Q: What does ωB97M-V//r²SCAN+rVV10 give for the reaction O-H* + Hf(OEt)4 → O-Hf(OEt)3* + EtOH (first ligand exchange) on α-cristobalite SiO2(101) with 4.9 single silanols per nm² (1.63 nm² cell) (remark: not checked against measurements)?
A: The pre-reaction adsorption energy, negative when bound is -1.67 eV, the energy of the separated products relative to the separated reactants is -1.28 eV, the reaction energy ΔE, separated reactants → separated products, at the most favorable site found is -1.36 eV, the energy change from separated reactants to products still adsorbed on the surface is -2.30 eV and the desorption energy of the gaseous product is 1.02 eV.

Q: What does r²SCAN+rVV10 give for the reaction Ge2H6(g) → GeH3* + GeH3* (dissociative adsorption) at two bonded surface atoms (bare Si and bare Si) on Si(110) surface with its remaining dangling bonds terminated by H (surface supercell of 1.25 nm²) (remark: not checked against measurements)?
A: The pre-reaction adsorption energy, negative when bound is -0.54 eV and the energy of reaction from isolated reactants to product, at the best site identified is -2.57 eV.